We ran r2SCAN+rVV10 on a w-AlN(0001) parallel-plate capacitor (NiAl(110) plates, shorted, V = 0) (8 cation planes thick, CsCl-type NiAl strained to fit the film, abrupt single-domain model, polarized from bottom to top, with one N moved from the film's outermost layer into the electrode at the bottom interface, one per 42 Å², neutral cell) (remark: not checked against measurements; the electrode is strained by up to 6.0%; an electrode reconstructed) and found that its distance from the removed atom's site to the nearest nickel after ionic relaxation is 2.71 Å, its distance from the removed atom's site to the nearest nitrogen after ionic relaxation is 2.89 Å, its distance from the removed atom's site to the nearest aluminum after ionic relaxation is 1.78 Å, its relaxed d_min(N–Ni) for the moved N is 1.86 Å and its relaxed d_min(N–Al) for the moved N is 1.88 Å.